Simulation summary

Q: What does HSE06-D3(BJ)//r2SCAN+rVV10 give for the reaction O-H* + SiMe3(NMe2) → O-SiMe3* + HNMe2 (SiMe3(NMe2) = (dimethylamino)trimethylsilane) on methylated amorphous SiO2 (a model of SiOCH), with 2.8 Si-CH3 and 1.4 OH per nm² (1.45 nm² cell) (remark: r2SCAN+rVV10 missed its lab check on barriers; one patch of a glass that a learned potential made; the slab may have a lower form)?
A: The barrier height measured from the adsorbed state is 0.58 eV and the energy of the transition state with respect to the separated reactants is -0.30 eV.

Task: estimate the RPBE//r2SCAN+rVV10 result for the etch step (*Si)SiHCl2 + HF(g) + H2O(g) → *SiH + H2O(g) + SiHCl2F(g) (HF breaking the last Si-Si back bond, with H2O as the proton's relay) on Si(111):H (1 H per top Si) (lateral cell size: 1.15 nm²) (remark: r2SCAN+rVV10 missed its lab check on barriers; a lower path may exist).
Answer: barrier height ΔE‡ above the adsorbed pre-reaction complex 2.35 eV, energy of the transition state with respect to the infinitely separated reactants 2.07 eV and backward activation energy E<sub>a</sub>,b (adsorbed products as reference) 3.31 eV